DFT results

With HSE06, we obtain for ordered Rb0.5Li1.5S in C2/m, #12 (+2.25% biaxial strain in the (100) plane) a cell volume per atom of 21 Å³ per atom.

Calculations on MgHg7S4Se4 in P3m1 (-1.2% biaxial strain in the (11-20) plane) with r2SCAN yield a cell volume per atom of 27 Å³ per atom.

With r2SCAN, we obtain for NiPd3InSb in P3m1, #156 a cell volume per atom of 16 Å³ per atom.

With r2SCAN+rVV10, we obtain for YCoZn4 in F-43m, #216 a cell volume per atom of 15 Å³ per atom.